When Co2YGe2 (P4/nmm) is calculated with DFT-r2SCAN, the Co–Ge nearest-neighbor distance is 2.33 Å and the Y–Ge nearest-neighbor distance is 3.08 Å.
When Cu2UO10As2 (C2/m) is calculated with r2SCAN+U, the absolute value of the nuclear quadrupole coupling constant of arsenic is 31.3 MHz and the highest ν_NQR(As) is 17.3 MHz.
We ran r2SCAN+rVV10 on VSc3Na4Te8 (R-3m) and found that its Vzz at the Sc nucleus is -0.52 ×10²¹ V/m², its EFG asymmetry (Sc) is 0.37, its absolute value of the nuclear quadrupole coupling constant of scandium is 2.77 MHz, its highest ν_NQR(Sc) is 0.584 MHz, its Vzz at the V nucleus is -3.44 ×10²¹ V/m² and its EFG asymmetry (V) is 0.04.
We ran DFT-r2SCAN on MgAu5 (P-62m) and found that its g(EF) is 0.26 per eV per atom.
When TbNiC2 (Amm2) is calculated with DFT-r2SCAN, the bulk modulus B is 169 GPa.
We ran r2SCAN+U on Ba2Mn(OH)6 (P21/c) and found that its second-order elastic constant C46 is 3.3 GPa.
When Mn2Ba3O6 (I4/mmm) is calculated with r2SCAN+U, the Mn–O nearest-neighbor distance is 1.98 Å and the Ba–O nearest-neighbor distance is 2.72 Å.
We ran DFT-r2SCAN on ZnNi14W (P4/mmm) and found that its heat of formation is -0.02 eV atom⁻¹.
When RbLiCdSe2 (I-4m2) is calculated with r2SCAN+rVV10, the me* (DOS) is 0.21 m_e, the conduction band effective density of states Nc at room temperature is 2.5e+18 cm⁻³, the energy of the next conduction band above the lowest one is 1.63 eV, the hole effective mass mp* is 0.91 m_e, the valence band DOS mass is 1.7 m_e and the NV (300 K) is 5.7e+19 cm⁻³.
When In2Mg3S6 (R3) is calculated with r2SCAN with spin–orbit coupling, the r2SCAN Eg w/ SOC is 2.10 eV.
We ran DFT-r2SCAN on Zn2Au2Mg2Sc (R-3m) and found that its ωp is 4.59 eV, its √⟨v_F²⟩ is 6.06 ×10⁵ m/s, its electrical resistivity times electron MFP is 15.0 ×10⁻¹⁶ Ω m², its lowest free-carrier plasma energy is 2.75 eV, its highest plasma frequency ωp in any direction is 5.27 eV and its ρ × λ (best axis) is 11.5 ×10⁻¹⁶ Ω m².
We ran r2SCAN+rVV10 on Si(NH3)2F4·2NH3 (Cmce) and found that its N–H nearest-neighbor distance is 1.02 Å and its Si–F nearest-neighbor distance is 1.69 Å.
We ran DFT-HSE06 on Pt2Ni (Immm) and found that its calculated Eg is 0.00 eV.
When AlAg2AsS4 (P1) is calculated with r2SCAN shifted to the HSE06 gap, the static refractive index n(0) is 2.55, the clamped-ion dielectric permittivity ε(∞) is 6.51, the 589 nm refractive index is 2.79, the long-wavelength Δn is 0.139, the birefringence at a wavelength of 589 nm is 0.197 and the direct absorption onset at α = 1 μm⁻¹ is 2.78 eV.
When Pt2CoRb2S4 (C2/m) is calculated with r2SCAN+rVV10, the heat of formation is -0.82 eV atom⁻¹.
When FePd3 (Imm2) is calculated with DFT-r2SCAN, the (ρλ)_max (worst transport axis) is 18.1 ×10⁻¹⁶ Ω m² and the transport spin polarization Pt is 49 %.